DFT results

With DFT-PBEsol, we obtain for an In2Ga2As3Sb(010) slab in Cm (d_slab = 4.2 Å) a surface energy σ of 0.4 J m⁻².
Calculations on a Ga2Al3NP4(010) slab in Cm (d_slab = 5.6 Å) with SevenNet-0 (machine-learned potential) yield a surface energy σ of 0.7 J m⁻².
With DFT-r2SCAN, we obtain for a Na2PdC2(11-20) slab in P-3m1 (d_slab = 4.5 Å) a surface energy σ of 0.5 J m⁻².
Calculations on a HfZrNbN3(010) slab in Imm2 (d_slab = 9.0 Å) with DFT-PBE yield a surface energy σ of 1.4 J m⁻².